DFT results

Q: What does ωB97M-V/SMD//B3LYP-D4 give for the wet-etch step in which aqueous F⁻ together with NH4⁺ breaks the Si-Ge bond of Si(GeH3)(OH)2-GeH3 (cluster model for SiGe) (associative mechanism, 3 additional explicit waters, preformed etchant complex at 1 mol/L) (remark: this method missed its lab check; ωB97M-V's barriers for Ge and SiGe are far above those from measured etch rates)?
A: The gas-phase electronic part of the Gibbs energy barrier at 25 °C is -54.1 kJ/mol, the continuum solvation part of the Gibbs energy barrier at 25 °C is 20.9 kJ/mol, the zero-point part of the Gibbs energy barrier at 25 °C is 10.9 kJ/mol, the thermal enthalpy part of the Gibbs energy barrier at 25 °C is -1.2 kJ/mol and the entropic (-TΔS) part of the Gibbs energy barrier at 25 °C is 58.6 kJ/mol.

Task: estimate the ωB97M-V/SMD//B3LYP-D4 result for the oxidative attack of peracetic acid on the Ge–Si bond of GeH2(SiH3)–SiH3 (a cluster mimicking SiGe) in aqueous medium (3 additional explicit water molecules, 1 M etchant, single-step oxidation) (remark: this method missed its lab check; ωB97M-V's barriers for Ge and SiGe are far above those from measured etch rates).
Answer: gas-phase electronic part of the Gibbs energy barrier at 25 °C 107.0 kJ/mol, continuum solvation part of the Gibbs energy barrier at 25 °C -45.8 kJ/mol, zero-point part of the Gibbs energy barrier at 25 °C -0.5 kJ/mol, thermal enthalpy part of the Gibbs energy barrier at 25 °C -1.2 kJ/mol and entropic (-TΔS) part of the Gibbs energy barrier at 25 °C 53.4 kJ/mol

Task: estimate the ωB97M-V/SMD//B3LYP-D4 result for the aqueous cleavage of the Si-O bond of Si(CH3)(OH)2-OSiH3 (a cluster model of a low-k organosilicate) by NH2O⁻ (3 further explicit waters, etchant at 1 mol/L, associative path) (remark: this method missed its lab check).
Answer: gas-phase electronic part of the Gibbs energy barrier at 25 °C 29.4 kJ/mol, continuum solvation part of the Gibbs energy barrier at 25 °C 16.9 kJ/mol, zero-point part of the Gibbs energy barrier at 25 °C 2.7 kJ/mol, thermal enthalpy part of the Gibbs energy barrier at 25 °C -3.9 kJ/mol and entropic (-TΔS) part of the Gibbs energy barrier at 25 °C 10.8 kJ/mol

Task: estimate the ωB97M-V/SMD//B3LYP-D4 result for the aqueous cleavage of the Al-O bond of Al(OH)2(H2O)-OSi(OH)3 (a cluster model of a silicate of Al) by HO2⁻ (keeping its O-O bond) (plus 3 explicit H2O, etchant conc. 1 M, route beginning with attachment of the incoming group to the metal) (remark: this method missed its lab check; the metal has fewer neighbors than in many solids, so may react far more easily than its film; the metal may hold too few waters; ωB97M-V's barriers on metals are below measured ones; forms with a further bridge, which can be much lower, were left out).
Answer: gas-phase electronic part of the Gibbs energy barrier at 25 °C 90.2 kJ/mol, continuum solvation part of the Gibbs energy barrier at 25 °C -12.1 kJ/mol, zero-point part of the Gibbs energy barrier at 25 °C -11.8 kJ/mol, thermal enthalpy part of the Gibbs energy barrier at 25 °C -3.8 kJ/mol and entropic (-TΔS) part of the Gibbs energy barrier at 25 °C 8.0 kJ/mol